DFT results

We ran r2SCAN on Sc on C's site in Si2CN4 (Aea2) (remark: this charge state isn't settled) and found that its distance from the Sc atom to its nearest neighbour, N (charge 0) is 1.91 Å, its displacement of the Sc atom from the lattice site (charge 0) is 1.57 Å, its distance from the Sc atom to its nearest neighbour, N (charge -1) is 1.85 Å, its displacement of the Sc atom from the lattice site (charge -1) is 1.70 Å, its distance from the Sc atom to its nearest neighbour, N (charge -2) is 1.88 Å and its displacement of the Sc atom from the lattice site (charge -2) is 1.64 Å.

We ran HSE06 on a Sc substitutional on B in zinc-blende BN and found that its distance from the Sc atom to its nearest neighbour, N (charge 0) is 1.87 Å and its displacement of the Sc atom from the lattice site (charge 0) is 0.03 Å.